compound	space group	case	theory	remark	surface energy [J/m2]
Au2Ga2Sn intermetallic	P63/mmc, hexagonal	(0001) facet, 6.4 Å film	rev-vdW-DF2	doubtful: it includes the strain energy of another functional's geometry	0.8
indium tin selenide (InSn3Se4)	P4/mmm, tetragonal	(110) facet, 11.8 Å film	HSE03	doubtful: it includes the strain energy of another functional's geometry	0.1
MgPd8 intermetallic	I4/mmm, tetragonal	(110) facet, 11.7 Å film	LDA	doubtful: it includes the strain energy of another functional's geometry	2.1
(010) ordered Sc0.75Ga0.25N surface	C2/m, monoclinic	4.7 Å film	HSE06	-	2.9
InGa3PSb3	P1	(010) surface, 8.5 Å film	HSE06	doubtful: it includes the strain energy of another functional's geometry	0.4
Nb4GaGe	P4/mcc	(101) surface, 10.0 Å film	optB88-vdW	doubtful: it includes the strain energy of another functional's geometry	2.1
Co2ZnAl3 intermetallic	P4/mmm, tetragonal	(110) facet, 8.1 Å film	N12	doubtful: it includes the strain energy of another functional's geometry	1.8
V5Mo4Rh intermetallic	P4/mmm, tetragonal	(110) facet, 4.3 Å film	HSE12	doubtful: it includes the strain energy of another functional's geometry	3.0
Ta2NbSi2	P4/mbm	(100) surface, 13.4 Å film	r2SCAN	-	2.6
(101) ThCr2Si2-type BaRu2As2 surface	-	3.9 Å film	PBEsol	-	1.4
CuIn2Sn2	C2/c	(110) surface, 11.2 Å film	vdW-DF3-opt2	doubtful: it includes the strain energy of another functional's geometry	0.6
Ru2CoAg	P3m1	(11-20) surface, 4.0 Å film	r2SCAN	doubtful	2.2
potassium sodium phosphide (KNa2P)	Fm-3m, cubic	(110) facet, 7.6 Å film	LDA	doubtful: it includes the strain energy of another functional's geometry	0.6
Pd6NiIn5	Immm	(001) surface, 6.5 Å film	r2SCAN+rVV10	-	1.1
(100) BaIr2BAs surface	I4mm, tetragonal	9.9 Å film	HSE06	doubtful: it includes the strain energy of another functional's geometry	1.3
La9Ga4 intermetallic	I4/m, tetragonal	(101) facet, 9.3 Å film	r2SCAN	-	0.8
hafnium palladium silicide (HfPd2Si2)	I4/mmm, tetragonal	(100) facet, 3.9 Å film	WC	doubtful: it includes the strain energy of another functional's geometry	1.8
TiTaNb intermetallic	I4mm, tetragonal	(100) facet, 4.9 Å film	PET-OMAD-S (machine-learned potential)	-	2.2
calcium gold arsenide (CaAuAs)	P63mc, hexagonal	(11-20) facet, 8.8 Å film	PBEsol	-	0.9
CaAlSiN3 (CASN)	P21, monoclinic	(100) facet, 4.9 Å film	HSE06	-	1.5
Ru5Ni intermetallic	R32, rhombohedral	(10-10) facet, 6.6 Å film	BEEF-vdW	doubtful: it includes the strain energy of another functional's geometry	3.1
RuPtO4	P21/c	(010) surface, 6.7 Å film	r2SCAN+SOC	doubtful: it includes the strain energy of another functional's geometry	1.8
barium lanthanum silicide (BaLaSi2)	Cmcm, orthorhombic	(100) facet, 4.6 Å film	PBEsol	-	1.0
yttrium copper silicide (Y3Cu4Si2)	C2/m, monoclinic	(110) facet, 7.6 Å film	MS1	doubtful: it includes the strain energy of another functional's geometry	1.6
SrNiAl2	R3m	(11-20) surface, 8.4 Å film	PBEsol	-	1.1
barium magnesium bismuth fluoride (BaMgBiF)	P4/nmm, tetragonal	(100) facet, 11.6 Å film	PBEsol+D3	doubtful: it includes the strain energy of another functional's geometry	0.8
Cu2SnS3 (dicopper tin trisulfide)	Fdd2, orthorhombic	(010) facet, 5.7 Å film	r2SCAN+SOC	doubtful: it includes the strain energy of another functional's geometry	0.5
Zr2V3Ir intermetallic	P63/mmc, hexagonal	(10-10) facet, 4.4 Å film	HSE12s	doubtful: it includes the strain energy of another functional's geometry	2.3
palladium selenide (Pd2Se3)	R-3c, rhombohedral	(0001) facet, 10.9 Å film	r2SCAN	-	0.2
niobium nickel arsenide (NbNiAs)	Pnma, orthorhombic	(100) facet, 12.5 Å film	HSE06	doubtful: it includes the strain energy of another functional's geometry	2.5
ScAu8Ga2 intermetallic	P-1, triclinic	(001) facet, 14.8 Å film	MACE-MPA-0 (machine-learned potential)	-	0.6
Ag4CuIn intermetallic	Amm2, orthorhombic	(010) facet, 5.9 Å film	r2SCAN	-	0.8